Calculated properties

When tetragonal Sn3Cd (I4/mmm, No. 139) is calculated with hybrid DFT (HSE06) (remark: doubtful), the N(E) within ~0.2 eV of E_F is 0.491 states/eV per atom and the mean Fermi speed is 11.17 10⁵ m/s.